Simulation summary

compound & case & theory & remark & result \\
\hline
first intermediate in the aqueous cleavage of the Si-O bond of Si(OH)3-OGa(OH)2(H2O) (a cluster model of a silicate of Ga) by HF & 3 further explicit waters, etchant at 1 mol/L, associative path; at this point: adduct & ωB97M-V/SMD//B3LYP-D4 & - & Si-O Wiberg bond order (bond to the leaving group) 0.75; intrinsic atomic orbital charge on the central Si 1.89 e; intrinsic atomic orbital charge on the leaving O -1.03 e; Si-F Wiberg bond order (new bond) 0.37 \\
second transition state in the aqueous cleavage of the Si-O bond of Si(OH)-O at a corner of the prism Si6O9, on the edge between its two triangles, whose other corners bear H (a cluster model of SiO2) by F⁻ & 3 further explicit waters, etchant at 1 mol/L, associative path; at this point: Si-O breaks & ωB97M-V/SMD//B3LYP-D4 & - & Si-O Wiberg bond order (bond to the leaving group) 0.19; intrinsic atomic orbital charge on the central Si 1.94 e; intrinsic atomic orbital charge on the leaving O -1.03 e \\
first transition state in the aqueous cleavage of the Si-O bond of Si(OH)2-O in the ring Si(OH)2O(Si(OH)2O)3 (a cluster model of SiO2) by OH⁻ & 3 further explicit waters, etchant at 1 mol/L, associative path; at this point: Si-O forms and H transfer & ωB97M-V/SMD//B3LYP-D4 & - & Si-O Wiberg bond order (bond to the leaving group) 0.64; intrinsic atomic orbital charge on the central Si 1.88 e; intrinsic atomic orbital charge on the leaving O -1.02 e; Si-O Wiberg bond order (forming bond) 0.46 \\
first transition state in the aqueous cleavage of the Si-O bond of Si(CH2NH2)(OH)2-OSiH3 (a cluster model of a low-k film or a silane's monolayer) by HF with H3O⁺ & 3 further explicit waters, etchant at 1 mol/L, its parts already together, associative path; at this point: Si-F forms & ωB97M-V/SMD//B3LYP-D4 & - & Si-O Wiberg bond order (bond to the leaving group) 0.67; intrinsic atomic orbital charge on the central Si 1.81 e; intrinsic atomic orbital charge on the leaving O -1.02 e; Si-F Wiberg bond order (forming bond) 0.22 \\
Int2 (Si(OSiH3)3-OSiH3 + H3PO4, Si–O cleavage, SiO2 cluster model, aq.) & 3 further explicit waters, etchant at 1 mol/L, associative path; at this point: adduct & ωB97M-V/SMD//B3LYP-D4 & - & Si-O Wiberg bond order (bond to the leaving group) 0.37; intrinsic atomic orbital charge on the central Si 1.87 e; intrinsic atomic orbital charge on the leaving O -0.85 e \\
second intermediate in the aqueous cleavage of the Si-O bond of SiF3-OSi(OH)2F (a cluster model of SiO2) by HF with H3O⁺ & 3 further explicit waters, etchant at 1 mol/L, its parts already together, associative path; at this point: adduct & ωB97M-V/SMD//B3LYP-D4 & - & Si-O Wiberg bond order (bond to the leaving group) 0.56; intrinsic atomic orbital charge on the central Si 1.99 e; intrinsic atomic orbital charge on the leaving O -1.03 e \\
aqueous Si(OH)2(O⁻)-OSiH3 & starting structure, before any attack on the bond at the dash & ωB97M-V/SMD//B3LYP-D4 & continuum solvation is poor at so high a charge & Si-O Wiberg bond order (bond to the leaving group) 0.64; intrinsic atomic orbital charge on the central Si 1.86 e; intrinsic atomic orbital charge on the leaving O -1.04 e; HOMO energy -9.710 eV; LUMO energy (may be a diffuse state) 0.782 eV \\
fourth transition state in the aqueous cleavage of the Si-O bond of Si(OH)F2-OSiH3 (a cluster model of SiO2) by H2F3⁻ & 3 further explicit waters, etchant at 1 mol/L, associative path; at this point: H transfer & ωB97M-V/SMD//B3LYP-D4 & - & Si-O Wiberg bond order (bond to the leaving group) 0.44; intrinsic atomic orbital charge on the central Si 1.98 e; intrinsic atomic orbital charge on the leaving O -0.91 e \\
second transition state in the aqueous cleavage of the Si-O bond of Si(CH(CH3)2)(OH)2-OSiH3 (a cluster model of a low-k film or a silane's monolayer) by HF with H3O⁺ & 3 further explicit waters, etchant at 1 mol/L, its parts already together, associative path; at this point: H transfer & ωB97M-V/SMD//B3LYP-D4 & - & Si-O Wiberg bond order (bond to the leaving group) 0.46; intrinsic atomic orbital charge on the central Si 1.81 e; intrinsic atomic orbital charge on the leaving O -0.88 e \\
second transition state in the aqueous cleavage of the Si-O bond of Si(OH)2-O in the ring Si(OH)2O(Si(OH)2O)3 (a cluster model of SiO2) by H3PO4 & 3 further explicit waters, etchant at 1 mol/L, associative path; at this point: Si-O breaks and H transfer & ωB97M-V/SMD//B3LYP-D4 & - & Si-O Wiberg bond order (bond to the leaving group) 0.38; intrinsic atomic orbital charge on the central Si 1.89 e; intrinsic atomic orbital charge on the leaving O -0.90 e \\
third transition state in the aqueous cleavage of the Si-O bond of Si-OH at a corner of the cage Si4O6, whose other corners bear H (a cluster model of SiO2) by HF2⁻ & 3 further explicit waters, etchant at 1 mol/L, associative path; at this point: Si-O breaks and H transfer & ωB97M-V/SMD//B3LYP-D4 & - & Si-O Wiberg bond order (bond to the leaving group) 0.09; intrinsic atomic orbital charge on the central Si 1.88 e; intrinsic atomic orbital charge on the leaving O -0.80 e \\
the second transition state in the aqueous cleavage of the Si-O bond of Si(CH3)(OH)2-OSiH3 (a cluster model of a low-k organosilicate) by HF with acetic acid & 3 further explicit waters, etchant at 1 mol/L, its parts already together, associative path; at this point: H transfer & ωB97M-V/SMD//B3LYP-D4 & - & Si-O Wiberg bond order (bond to the leaving group) 0.55; intrinsic atomic orbital charge on the central Si 1.82 e; intrinsic atomic orbital charge on the leaving O -1.02 e \\